Q: What does rev-vdW-DF2 give for H* on Rh(111) with 11.9 pre-adsorbed F* per nm² (cell cross-section 1.01 nm^2)?
A: The Bader net charge Q_ads is -0.06 e, the change in work function due to adsorption is 0.00 eV and the highest harmonic vibrational frequency of the adsorbate is 1205 cm⁻¹.

Q: What does rev-vdW-DF2 give for HCO* on Al/Co-terminated CoAl(110)?
A: The Bader net charge Q_ads is -1.09 e, the work function shift on adsorption at 1 adsorbate per 0.91 nm² is -0.10 eV and the highest harmonic vibrational frequency of the adsorbate is 2900 cm⁻¹.

Task: estimate the r2SCAN+rVV10 result for C2H4 adsorbed on Si0.5Ge0.5(100)-(2×1), with one Cl on each dimer atom (coverage 0.82 per nm², intact) (remark: one random arrangement of the alloy; at best metastable, as a reacted form is lower in r2SCAN+rVV10).
Answer: sum of the net atomic Bader charges over the adsorbate 0.00 e and vacuum level shift upon adsorption -0.04 eV

Task: estimate the rev-vdW-DF2 result for BOC(CF₃)(CHC(CF₃)(O)) on Ir(111).
Answer: Bader net charge Q_ads -0.52 e, work function shift on adsorption at 1 adsorbate per 1.61 nm² 0.31 eV and highest harmonic vibrational frequency of the adsorbate 2951 cm⁻¹